Relaxed structures from a DFT study of interstitial Ga near the interface of amorphous HfO2 on amorphous InGaZn4O7

They can include metastable forms and reference structures, such as a clean host or a free molecule. Learned potentials proposed many of the starting structures, and made any amorphous part.

A periodic cell (Ga12Hf40In11O157Zn44, charge +2, net moment 1 μB), relaxed in r2SCAN:
264
Lattice="11 0 0 0 11 0 0 0 26.5684" pbc="T T T"
O 2.986 6.416 0.633
O 0.034 7.009 0.608
In 1.512 2.436 0.872
O 6.705 8.949 0.961
O 9.741 9.442 1.036
Zn 7.384 7.097 1.081
Zn 0.128 10.768 1.132
O 6.181 5.566 1.313
O 1.894 9.957 1.333
Zn 2.854 8.324 1.434
O 5.233 0.043 1.528
Zn 5.865 1.888 1.524
O 1.326 4.403 1.475
In 7.974 10.436 1.714
Zn 4.431 5.965 2.002
Zn 3.336 0.02 2.147
O 10.865 1.555 2.051
O 7.792 1.43 2.241
Zn 10.175 7.862 2.244
O 2.653 1.816 2.503
O 5.382 3.327 2.648
Zn 5.567 9.04 2.65
O 8.902 4.109 2.699
Zn 6.944 4.419 2.714
Ga 9.284 2.344 2.782
O 8.415 7.213 2.763
O 4.19 7.774 2.835
Zn 1.435 5.159 3.213
O 3.416 5.411 3.612
O 7.037 9.934 3.644
Zn 0.972 1.837 3.735
O 0.113 6.512 3.657
In 3.71 3.219 3.786
O 10.255 9.17 3.976
O 4.016 10.505 3.964
In 9.028 5.722 4.146
Zn 5.768 0.244 4.412
O 1.692 3.523 4.438
O 9.938 1.859 4.523
O 7.09 4.883 4.643
Ga 3.573 7.008 4.644
O 2.185 8.355 4.558
Zn 8.254 8.792 4.653
Ga 0.409 7.946 4.799
Zn 10.182 10.941 4.771
O 5.013 2.044 5.04
O 1.3 0.303 5.091
Ga 2.756 10.021 5.163
Zn 6.362 3.355 5.474
O 8.275 7.195 5.699
O 5.061 7.396 5.658
Zn 1.044 4.698 5.925
O 10.051 4.964 5.867
Zn 9.562 3.071 6.111
Zn 6.515 6.145 6.106
O 8.884 10.35 6.111
O 2.404 6.099 6.238
O 6.013 10.838 6.386
Ga 1.196 1.361 6.647
O 0.107 7.913 6.601
O 7.769 2.409 6.72
Zn 5.362 8.971 6.743
Zn 4.688 1.298 6.792
Ga 7.694 0.497 6.941
O 0.471 3.006 6.921
O 5.343 4.498 6.867
O 3.312 9.498 6.875
In 9.465 6.566 7.348
O 2.86 1.133 7.402
Zn 10.237 9.557 7.403
Zn 3.708 5.287 7.487
Zn 1.987 7.66 7.572
O 0.071 0.328 7.684
O 7.626 5.517 7.968
O 6.354 8.333 8.333
In 6.587 3.653 8.412
O 5.241 2.02 8.512
Ga 2.678 10.466 8.465
O 7.711 0.27 8.749
Zn 0.647 3.882 8.722
O 10.705 5.571 8.732
O 3.484 6.909 8.832
O 9.409 8.383 8.76
O 1.439 9.121 8.814
O 2.612 4.153 8.875
Zn 3.321 2.365 9.21
Ga 0.239 0.929 9.432
Zn 4.646 8.361 9.436
Zn 5.757 0.549 9.636
In 6.746 6.458 9.603
O 4.205 10.254 9.589
O 2.044 0.785 9.824
O 10.675 2.6 9.81
In 7.72 9.346 9.795
O 5.346 4.899 10.017
In 10.959 8.949 10.328
Zn 8.287 1.363 10.416
O 7.377 3.125 10.399
In 3.293 5.518 10.438
O 10.108 10.883 10.378
Ga 10.298 5.92 10.465
O 6.065 8.005 10.843
O 8.443 6.124 10.872
O 4.084 2.098 11.036
O 0.567 7.109 11.063
O 6.924 10.988 11.096
Zn 5.585 3.36 11.35
O 8.953 8.872 11.501
In 3.332 10.992 11.521
Zn 8.431 4.268 11.623
O 10.429 4.555 11.721
Zn 10.784 2.63 11.767
O 1.591 9.796 11.915
O 2.296 4.599 12.066
O 3.726 6.889 12.092
Zn 2.085 7.959 12.159
Zn 9.409 10.637 12.24
O 9.096 1.609 12.286
Zn 2.758 2.677 12.387
Zn 8.307 7.386 12.531
Ga 5.179 7.958 12.548
O 4.714 9.743 12.577
Zn 6.383 10.784 12.936
O 1.034 1.823 12.969
Zn 0.59 5.451 13.05
O 5.157 4.013 13.154
O 6.551 7.038 13.407
O 3.723 0.946 13.458
O 8.196 4.114 13.556
Zn 3.505 5.137 13.589
Zn 1.05 10.874 13.673
O 6.551 1.616 13.777
Ga 8.278 2.279 13.848
O 1.397 7.128 13.763
O 9.555 6.674 13.865
O 10.216 9.988 13.875
Zn 6.492 5.096 13.951
Zn 10.751 8.134 14.297
O 7.164 9.597 14.286
O 2.971 3.225 14.385
O 10.954 4.279 14.626
Zn 4.087 10.271 14.59
Hf 4.818 2.24 14.661
O 4.522 8.226 14.729
O 2.184 9.749 14.875
Hf 1.153 2.701 14.965
O 9.316 1.533 15.175
Hf 9.291 5.259 15.305
O 3.126 5.772 15.42
Hf 2.584 7.726 15.391
Hf 8.748 10.337 15.362
Hf 6.519 7.852 15.502
O 0.972 0.883 15.632
O 7.273 5.899 15.59
O 4.775 0.698 16.018
O 5.133 3.78 16.029
O 0.644 7.961 16.136
O 8.473 8.349 16.105
O 8.209 3.769 16.225
O 7.544 0.472 16.551
O 10.238 10.011 16.636
O 1.868 3.307 16.797
Hf 1.31 10.269 16.841
O 5.399 6.563 17.006
O 5.887 9.102 17.009
Hf 3.411 4.638 17.083
O 9.809 6.017 17.107
Hf 8.754 2.074 17.201
O 2.901 8.76 17.178
Hf 6.609 4.722 17.338
Hf 10.096 8.027 17.433
Hf 5.849 0.066 17.647
O 1.976 0.649 18.101
O 10.278 3.504 18.056
Hf 4.481 7.932 18.155
O 10.169 1.03 18.295
O 7.279 2.884 18.334
O 2.988 6.218 18.317
Hf 0.947 2.271 18.474
O 4.906 4.275 18.481
O 0.352 9.353 18.626
O 7.7 5.856 18.762
O 8.757 8.653 18.921
O 7.504 0.288 19.017
O 4.73 9.873 18.976
Hf 9.613 5.101 19.147
O 5.103 1.483 19.2
O 2.333 3.775 19.197
O 0.281 6.779 19.288
Hf 9.367 10.607 19.546
O 5.599 7.38 19.82
Hf 4.191 3.213 20.039
Hf 1.864 5.655 20.035
Hf 7.654 7.56 20.18
Hf 7.237 2.004 20.287
Hf 1.09 8.777 20.349
O 8.675 3.632 20.408
O 0.679 1.958 20.492
Hf 4.378 10.975 20.561
O 10.98 4.626 20.708
O 2.745 7.542 20.656
O 2.438 10.283 20.689
O 8.999 1.128 20.857
O 9.014 6.373 20.909
O 10.909 10.349 21.007
O 5.907 3.436 21.066
O 3.369 1.674 21.198
O 3.544 4.923 21.217
O 8.401 9.538 21.309
O 6.194 0.524 21.431
Hf 10.094 2.723 21.511
Hf 4.678 7.373 21.659
Hf 1.624 0.75 21.896
O 4.81 9.425 21.878
O 10.971 7.963 22.014
O 6.756 7.901 22.108
O 1.407 5.885 22.295
Hf 10.237 5.843 22.417
Hf 6.742 9.957 22.515
O 7.729 2.478 22.706
O 5.684 5.894 22.689
Hf 10.057 9.859 22.827
O 1.621 3.063 22.895
Hf 6.443 4.072 22.921
O 10.815 1.084 22.974
Hf 2.825 4.523 23.096
O 1.405 9.731 23.084
O 10.246 3.903 23.181
O 8.258 5.484 23.382
O 3.6 7.451 23.395
Hf 1.553 7.67 23.429
O 4.563 3.467 23.62
O 8.311 10.862 23.649
O 2.448 0.872 23.828
O 8.861 8.288 23.779
Hf 7.132 7.017 24.061
O 5.665 0.716 24.432
O 10.953 6.674 24.388
Hf 0.398 2.453 24.537
O 6.392 9.071 24.547
Hf 7.641 1.662 24.583
O 2.445 5.653 24.771
Hf 4.015 1.911 24.919
Zn 9.079 4.253 24.905
O 10.695 9.696 24.869
O 7.111 3.661 24.954
O 9.435 2.129 25.13
Hf 1.782 10.407 25.108
Ga 8.117 9.756 25.218
O 5.625 6.212 25.267
O 2.029 8.354 25.296
Hf 3.862 7.106 25.453
O 2.287 2.979 25.553
O 10.888 4.138 25.716
Hf 9.98 7.951 25.701
O 3.563 0.134 25.945
O 8.275 6.864 25.882
O 0.739 0.902 26.065
O 7.435 0.199 26.237
Hf 5.42 10.274 26.18
Zn 5.886 4.453 26.296
Hf 1.139 5.536 26.41
O 5.065 2.676 26.452
O 4.333 8.655 26.553

A periodic cell (Ga12Hf40In11O157Zn44, charge +3), relaxed in r2SCAN:
264
Lattice="11 0 0 0 11 0 0 0 26.5684" pbc="T T T"
O 4.377 8.612 0.191
O 10.932 7.065 0.556
O 2.933 6.504 0.717
In 1.306 2.538 0.815
O 9.723 9.453 0.873
O 6.752 8.894 0.971
Zn 7.354 7.061 1.148
O 1.931 10.031 1.087
Zn 0.146 10.72 1.203
O 6.149 5.545 1.299
Zn 5.917 1.742 1.437
O 1.305 4.499 1.495
Zn 2.878 8.409 1.538
O 5.165 10.954 1.488
In 7.982 10.43 1.646
O 10.792 1.513 1.99
Zn 4.43 6 2.025
Zn 3.329 0.119 2.076
Zn 10.15 7.86 2.208
O 7.757 1.388 2.311
O 2.525 1.848 2.419
O 5.275 3.26 2.381
Zn 5.523 9.106 2.569
O 8.839 4.092 2.654
Zn 6.853 4.318 2.688
Ga 9.238 2.331 2.78
O 8.412 7.232 2.788
O 4.193 7.795 2.9
Zn 1.454 5.19 3.248
O 3.444 5.403 3.626
O 0.089 6.521 3.639
O 7.019 9.937 3.604
Zn 0.946 1.855 3.716
In 3.694 3.197 3.677
O 10.258 9.199 3.877
O 3.941 10.598 3.934
In 8.996 5.69 4.12
Zn 5.748 0.245 4.36
O 1.699 3.525 4.429
O 9.95 1.882 4.495
O 2.159 8.376 4.521
O 7.026 4.884 4.578
Zn 8.206 8.743 4.557
Ga 3.562 7.019 4.663
Zn 10.149 10.947 4.746
Ga 0.379 7.968 4.764
O 5.02 2.087 4.96
O 1.251 0.311 5.075
Ga 2.724 10.044 5.141
Zn 6.355 3.374 5.497
O 8.254 7.186 5.67
O 5.033 7.401 5.701
O 10.035 4.969 5.844
Zn 1.039 4.702 5.91
Zn 9.558 3.077 6.109
Zn 6.499 6.154 6.085
O 8.863 10.361 6.078
O 2.384 6.126 6.225
O 5.982 10.874 6.35
Ga 1.176 1.379 6.626
O 0.078 7.95 6.567
Zn 4.666 1.355 6.729
O 7.762 2.426 6.698
Zn 5.352 9.005 6.727
Ga 7.673 0.511 6.907
O 0.457 3.025 6.918
O 5.338 4.523 6.869
O 3.282 9.508 6.851
In 9.454 6.584 7.324
O 2.85 1.153 7.362
Zn 10.206 9.588 7.374
Zn 3.701 5.326 7.476
Zn 1.976 7.697 7.546
O 0.05 0.355 7.675
O 7.62 5.538 7.964
O 6.346 8.369 8.326
In 6.57 3.683 8.421
Ga 2.668 10.493 8.437
O 5.222 2.049 8.475
O 7.694 0.299 8.721
Zn 0.636 3.915 8.715
O 10.683 5.598 8.729
O 9.394 8.411 8.743
O 3.47 6.932 8.826
O 1.434 9.145 8.803
O 2.6 4.185 8.869
Zn 3.311 2.394 9.191
Ga 0.229 0.965 9.418
Zn 4.631 8.386 9.412
Zn 5.751 0.568 9.582
In 6.737 6.49 9.59
O 4.195 10.281 9.567
O 2.036 0.813 9.795
O 10.687 2.636 9.83
In 7.71 9.38 9.778
O 5.337 4.931 10.018
In 10.935 8.975 10.291
Zn 8.277 1.398 10.401
O 7.369 3.159 10.41
In 3.28 5.538 10.434
O 10.092 10.914 10.359
Ga 10.283 5.949 10.465
O 6.052 8.037 10.833
O 8.427 6.152 10.876
O 4.061 2.139 11.023
O 6.91 0.028 11.07
O 0.55 7.149 11.054
Zn 5.568 3.386 11.345
In 3.325 0.036 11.491
O 8.933 8.905 11.498
Zn 8.419 4.303 11.643
O 10.419 4.6 11.743
Zn 10.807 2.675 11.784
O 1.582 9.861 11.931
O 2.303 4.617 12.098
O 3.698 6.925 12.085
Zn 2.063 8.013 12.135
Zn 9.41 10.675 12.213
O 9.102 1.657 12.276
Zn 2.775 2.703 12.444
Zn 8.268 7.414 12.516
Ga 5.16 7.99 12.519
O 4.688 9.78 12.576
Zn 6.368 10.816 12.901
O 1.03 1.915 13.051
Zn 0.609 5.479 13.053
O 5.148 4.032 13.158
O 3.73 1.023 13.439
O 6.508 7.056 13.408
O 8.194 4.163 13.598
Zn 3.526 5.194 13.577
O 1.36 7.19 13.747
Zn 1.042 10.958 13.684
O 6.568 1.634 13.778
Ga 8.285 2.322 13.83
O 9.504 6.743 13.889
O 10.195 10.071 13.874
Zn 6.467 5.109 14.011
Zn 10.719 8.207 14.23
O 7.114 9.64 14.285
O 3.002 3.277 14.519
Zn 4.077 10.32 14.567
Hf 4.846 2.26 14.68
O 10.966 4.356 14.676
O 4.49 8.274 14.741
O 2.178 9.842 14.904
Hf 1.177 2.79 15.064
O 9.292 1.595 15.19
Hf 9.284 5.322 15.312
Hf 8.699 10.432 15.329
O 3.118 5.852 15.389
Hf 2.542 7.805 15.369
Hf 6.475 7.892 15.476
O 7.263 5.958 15.636
O 0.962 0.965 15.684
O 4.761 0.698 16.02
O 5.222 3.814 16.008
O 0.592 8.085 16.093
O 8.428 8.44 16.08
O 8.248 3.844 16.313
O 7.502 0.544 16.556
O 10.178 10.136 16.635
O 1.842 3.406 16.948
Hf 1.273 10.342 16.862
Hf 3.461 4.703 17.023
O 5.314 6.486 17.044
O 5.847 9.059 17.02
O 9.852 6.105 17.13
Hf 8.75 2.112 17.22
O 2.841 8.744 17.206
Hf 10.011 8.148 17.339
Hf 6.614 4.741 17.396
Hf 5.82 0.011 17.64
O 1.906 0.704 18.174
Hf 4.394 7.867 18.189
O 10.151 1.078 18.338
O 10.214 3.553 18.263
O 7.315 2.887 18.415
O 2.983 6.141 18.363
O 4.867 4.17 18.482
Hf 0.908 2.327 18.629
O 0.283 9.377 18.621
O 7.733 5.855 18.789
O 8.763 8.665 18.925
O 7.491 0.192 18.996
O 4.688 9.823 18.973
Hf 9.692 5.296 19.149
O 5.112 1.423 19.221
O 0.356 6.744 19.411
O 2.253 3.696 19.493
Hf 9.381 10.614 19.528
O 5.637 7.379 19.799
Hf 4.171 3.155 20.082
Hf 7.143 1.894 20.243
Hf 1.922 5.586 20.216
Hf 7.654 7.624 20.223
Hf 1.069 8.665 20.294
O 2.808 7.568 20.593
O 2.399 10.182 20.613
Hf 4.37 10.89 20.575
O 0.569 1.923 20.68
O 8.956 1.138 20.826
O 10.842 4.579 20.81
O 8.337 3.711 20.939
O 9.081 6.477 20.885
O 5.847 3.25 21.132
O 10.881 10.271 21.069
O 3.295 1.536 21.178
O 3.752 5.084 21.172
O 8.336 9.499 21.316
O 6.19 0.438 21.432
Hf 4.739 7.372 21.615
Hf 9.928 2.692 21.688
Hf 1.573 0.553 21.839
O 0.025 7.908 22.044
O 4.752 9.404 21.956
O 6.74 7.897 22.145
O 1.49 5.889 22.297
Hf 10.286 5.855 22.431
Hf 6.978 4.048 22.668
O 5.718 5.765 22.677
Hf 9.799 9.56 22.713
Hf 6.641 10.025 22.775
O 7.955 2.339 23.029
O 2.395 3.415 23.102
O 1.616 9.679 23.146
O 10.88 1.259 23.187
Hf 3.68 4.908 23.234
O 8.37 5.512 23.23
O 10.509 3.889 23.324
O 3.648 7.183 23.369
Hf 1.616 7.617 23.442
O 5.042 3.41 23.683
O 8.891 8.075 23.739
O 8.458 10.812 23.714
O 2.398 0.978 23.766
Hf 7.096 6.954 24.071
O 5.779 0.473 24.165
Hf 1.074 2.718 24.303
O 0.037 6.696 24.501
O 6.115 8.788 24.516
Hf 4.12 1.856 24.685
Ga 10.005 0.522 24.818
O 10.643 9.752 24.805
Hf 7.316 1.727 24.92
O 2.587 5.584 24.911
O 7.46 3.868 25.024
Zn 9.379 3.917 25.065
Hf 1.951 10.374 25.133
O 5.52 6.048 25.212
O 2.133 8.328 25.293
O 9.223 1.938 25.578
Hf 3.913 7.157 25.556
O 3.766 0.001 25.668
Hf 9.83 8.003 25.673
O 2.659 2.751 25.753
O 0.229 3.929 25.803
O 0.696 0.891 25.868
O 8.17 6.953 25.903
O 5.604 2.384 26.105
Hf 5.616 10.084 26.091
O 7.329 0.186 26.313
Zn 6.061 4.425 26.252
Hf 1.189 5.67 26.441

A periodic cell (Ga12Hf40In11O157Zn44, charge +3), relaxed in r2SCAN:
264
Lattice="11 0 0 0 11 0 0 0 26.5684" pbc="T T T"
O 4.407 8.628 0.03
O 10.938 7.118 0.511
O 2.936 6.454 0.679
In 1.36 2.421 0.931
O 9.752 9.904 0.935
O 6.755 8.955 0.989
Zn 7.329 7.099 1.116
O 6.199 5.535 1.309
O 1.997 9.982 1.336
O 5.341 0.051 1.451
Zn 5.869 1.923 1.5
O 1.219 4.433 1.479
Zn 2.961 8.345 1.474
In 7.881 10.518 1.766
Zn 4.442 5.94 1.989
Zn 3.459 0.12 2.06
Zn 0.294 10.408 2.057
O 10.835 1.486 2.163
Zn 10.167 7.68 2.168
O 7.767 1.506 2.323
O 2.629 1.839 2.506
Zn 5.545 9.107 2.64
O 5.373 3.337 2.654
Zn 6.952 4.405 2.733
O 8.923 4.139 2.752
O 8.429 7.257 2.754
Ga 9.277 2.368 2.891
O 4.272 7.749 2.856
Zn 1.452 5.191 3.206
O 3.42 5.431 3.613
O 0.121 6.571 3.625
O 10.58 9.399 3.688
O 7.005 9.984 3.689
Zn 0.98 1.897 3.8
In 3.702 3.243 3.787
O 4.051 10.542 3.909
In 9.002 5.774 4.18
Zn 5.759 0.333 4.427
O 1.693 3.58 4.451
O 2.259 8.396 4.528
O 9.943 1.898 4.614
Ga 3.625 7.031 4.641
O 7.073 4.927 4.656
Ga 0.467 8.047 4.696
Zn 10.201 10.973 4.838
Zn 7.996 8.893 4.883
O 1.333 0.347 5.112
O 4.999 2.09 5.064
Ga 2.803 10.074 5.135
Zn 6.359 3.394 5.497
O 8.26 7.246 5.702
O 5.09 7.435 5.68
Zn 1.049 4.766 5.941
O 10.052 5.032 5.877
O 8.877 10.337 6.09
Zn 9.571 3.138 6.174
O 2.417 6.154 6.241
Zn 6.501 6.154 6.165
O 6.034 10.873 6.387
O 0.083 7.999 6.476
Ga 1.205 1.428 6.662
O 7.773 2.448 6.731
Zn 4.699 1.332 6.817
Zn 5.343 9.011 6.785
Ga 7.713 0.538 6.949
O 0.493 3.08 6.931
O 5.328 4.519 6.887
O 3.334 9.554 6.856
O 2.863 1.177 7.412
In 9.473 6.632 7.354
Zn 10.342 9.596 7.436
Zn 3.7 5.325 7.513
Zn 2.002 7.707 7.532
O -0.001 0.438 7.649
O 7.615 5.565 7.957
O 6.362 8.371 8.346
In 6.575 3.69 8.437
O 5.244 2.043 8.531
Ga 2.677 10.505 8.455
O 7.729 0.3 8.747
Zn 0.65 3.927 8.747
O 10.703 5.613 8.723
O 9.433 8.415 8.733
O 1.363 9.194 8.701
O 3.468 6.96 8.841
O 2.613 4.189 8.886
Zn 3.313 2.396 9.224
Ga 0.215 0.971 9.423
Zn 4.653 8.385 9.468
In 6.747 6.485 9.622
O 4.186 10.274 9.585
Zn 5.745 0.572 9.656
O 2.019 0.803 9.811
O 10.67 2.642 9.82
In 7.741 9.374 9.786
O 5.337 4.929 10.015
In 10.979 8.98 10.338
Zn 8.272 1.396 10.415
O 7.368 3.159 10.408
O 10.102 10.899 10.358
In 3.279 5.553 10.451
Ga 10.306 5.953 10.466
O 8.451 6.149 10.867
O 6.066 8.029 10.858
O 4.073 2.109 11.037
O 0.605 7.132 11.016
O 6.923 0.001 11.088
Zn 5.57 3.382 11.355
In 3.312 0.013 11.523
O 8.963 8.882 11.487
Zn 8.435 4.299 11.631
O 10.432 4.586 11.72
Zn 10.783 2.658 11.78
O 1.575 9.805 11.887
O 2.293 4.609 12.075
O 3.722 6.907 12.093
Zn 2.085 7.975 12.162
Zn 9.406 10.658 12.224
O 9.091 1.629 12.27
Zn 2.751 2.689 12.406
Zn 8.296 7.41 12.535
Ga 5.17 7.975 12.569
O 4.695 9.761 12.568
Zn 6.367 10.79 12.927
O 1.021 1.842 12.988
Zn 0.589 5.449 13.068
O 5.144 4.02 13.155
O 6.544 7.036 13.406
O 3.7 0.962 13.455
O 8.189 4.121 13.558
Zn 3.502 5.144 13.597
O 1.377 7.138 13.748
Zn 1.027 10.902 13.687
O 6.538 1.62 13.764
Ga 8.263 2.286 13.832
O 9.541 6.68 13.863
O 10.203 10.002 13.857
Zn 6.482 5.096 13.957
Zn 10.732 8.148 14.28
O 7.138 9.592 14.269
O 2.967 3.235 14.408
O 10.946 4.287 14.638
Zn 4.071 10.281 14.589
Hf 4.81 2.237 14.666
O 4.506 8.229 14.707
O 2.166 9.764 14.868
Hf 1.155 2.721 14.998
O 9.284 1.524 15.158
Hf 9.278 5.268 15.309
Hf 8.719 10.343 15.34
O 3.105 5.783 15.417
Hf 2.56 7.736 15.377
Hf 6.495 7.841 15.501
O 0.954 0.901 15.649
O 7.257 5.895 15.6
O 4.764 0.691 16.014
O 5.131 3.779 16.021
O 0.623 7.966 16.116
O 8.451 8.346 16.078
O 8.207 3.772 16.232
O 7.531 0.454 16.56
O 10.213 10.018 16.605
O 1.871 3.316 16.837
Hf 1.282 10.272 16.843
O 5.355 6.532 16.999
O 5.861 9.081 17.008
Hf 3.414 4.651 17.079
O 9.802 6.016 17.116
Hf 8.746 2.065 17.183
O 2.869 8.747 17.173
Hf 6.593 4.692 17.34
Hf 10.058 8.033 17.395
Hf 5.829 0.043 17.655
O 1.946 0.636 18.125
O 10.274 3.493 18.052
Hf 4.447 7.912 18.15
O 10.143 1.021 18.298
O 7.243 2.821 18.308
O 2.97 6.194 18.335
Hf 0.929 2.264 18.506
O 4.884 4.229 18.489
O 0.296 9.359 18.608
O 7.678 5.819 18.752
O 8.731 8.622 18.885
O 7.457 0.214 19.028
O 4.689 9.854 18.973
O 5.09 1.456 19.235
Hf 9.583 5.072 19.151
O 2.304 3.738 19.28
O 0.302 6.79 19.335
Hf 9.348 10.572 19.516
O 5.582 7.351 19.797
Hf 4.178 3.183 20.062
Hf 1.854 5.627 20.069
Hf 7.637 7.543 20.163
Hf 7.195 1.942 20.272
Hf 1.038 8.709 20.313
O 8.633 3.596 20.36
O 0.636 1.948 20.531
Hf 4.349 10.924 20.583
O 10.934 4.614 20.739
O 2.72 7.532 20.664
O 2.398 10.213 20.726
O 8.967 1.075 20.831
O 8.995 6.347 20.899
O 10.876 10.309 21.009
O 5.894 3.379 21.107
O 3.323 1.62 21.21
O 3.607 4.999 21.185
O 8.376 9.448 21.271
O 6.155 0.475 21.47
Hf 10.005 2.689 21.527
Hf 4.664 7.314 21.623
Hf 1.573 0.687 21.873
O 4.755 9.358 21.879
O 10.97 7.926 22.004
O 6.738 7.839 22.072
O 1.405 5.873 22.32
Hf 10.23 5.839 22.399
Hf 6.71 9.881 22.559
O 7.843 2.498 22.664
O 5.667 5.84 22.705
Hf 9.912 9.828 22.775
Hf 6.508 4.052 22.93
O 10.82 1.153 22.959
O 1.794 3.221 23.008
Hf 3.004 4.675 23.124
O 10.281 3.859 23.218
O 1.314 9.727 23.197
O 8.257 5.452 23.401
O 3.562 7.268 23.382
Hf 1.556 7.68 23.407
O 8.283 10.864 23.467
O 4.635 3.438 23.674
O 8.883 8.182 23.699
O 2.331 0.924 23.873
Hf 7.078 7.039 24.05
O 10.969 6.688 24.428
O 6.197 8.926 24.44
O 5.743 0.684 24.465
Hf 7.633 1.505 24.472
Hf 0.552 2.49 24.455
Zn 9.1 4.201 24.872
O 2.457 5.59 24.882
O 10.468 9.845 24.933
Hf 4.017 1.9 24.954
O 7.218 3.552 24.963
O 9.503 1.858 25.219
Hf 1.835 10.409 25.185
O 5.591 6.138 25.269
O 2.043 8.358 25.286
Hf 3.864 7.106 25.485
Hf 9.834 7.965 25.529
O 2.305 2.845 25.689
O 10.887 4.085 25.726
O 3.668 0.021 25.839
O 8.172 6.978 25.894
Ga 9.753 0.201 26.063
O 0.646 0.85 26.087
Hf 5.649 10.139 26.066
O 7.707 0.17 26.197
Zn 5.942 4.422 26.254
O 5.077 2.681 26.443
Hf 1.081 5.579 26.413
